Al2Ga2P3As (space group #38) by PBE => cell volume per atom 21.5 Å3/atom
Sn8Pd3Au5 (space group #164) by PET-MAD-S 1.6 (machine-learned potential) => cell volume per atom 21.8 Å3/atom